Calculated properties

GeTiN2 (space group R-3m) was studied in GGA-PBE, where its lattice parameter a equals 3.056 Å, its unit cell dimension c equals 16.48 Å, its theoretical density equals 5.550 g/cm3 and its ⟨d_NN⟩ equals 2.176 Å. Within rev-vdW-DF2, ordered HfS₀.₅SeTe₀.₅ (space group No. 156) (on the lattice of Mo2SSe2Te) is found to have a calculated band gap E_g of 0.00 eV. the lithium zinc indium selenide LiZn₂InSe₄ (space group No. 121) was studied in GGA-PBE, where its conduction-band effective mass equals 0.14 mₑ. Within GGA-PBE, CdHgSTe (space group P2) is found to have a formation enthalpy of -0.25 eV/atom.